At the r²SCAN level, the vacancy left by removing one Ir atom from the Ir/Si-terminated (010) surface of MnP-type IrSi (non-reconstructed surface) (remark: this method missed its lab check on pure metals' adatoms; the perfect crystal would probably distort at 0 K; a lower path may exist; this ideal face wouldn't be stable in equilibrium; the crystal distorts easily, so it may depend on the cell; may not be converged with the cell's size) shows a diffusion activation energy Q = E_f + Em along [100], stoichiometric crystal at 300 °C of 1.87 eV and a sum of formation and migration energies for diffusion across [100], stoichiometric composition at 300 °C of 3.30 eV.

At the r²SCAN level, the Si vacancy (VSi) in ZrSi2 (space group #63) (remark: this method missed its lab check on diffusion in compounds) shows an Ea of diffusion along [001], formation energy included, stoichiometric material at 300 °C of 1.47 eV.